Computed values

ordered LiZnAs0.75P0.25 [P-43m, no. 215] by WC → mean electron effective mass 0.05 electron masses
ordered In0.25Ga0.75Sb0.25P0.75 [R3m, no. 160] by LDA → mean electron effective mass 0.11 electron masses
Mg4ZrGeO8 [I-4] by r2SCAN → mean electron effective mass 0.41 electron masses
Li2NbBiO6 [R-3] by PBE → mean electron effective mass 0.75 electron masses
α-PbCsI3 by PBE → mean electron effective mass 0.18 electron masses
ordered Mg0.8Zn0.2O [C2/m, no. 12] by revPBE+U → mean electron effective mass 0.34 electron masses
KCsGeF6 [P3m1, no. 156] by PBEsol → mean electron effective mass 0.63 electron masses
ordered Sn0.125Ge0.125Si0.75O2 [C2/m, no. 12] by r2SCAN → mean electron effective mass 0.42 electron masses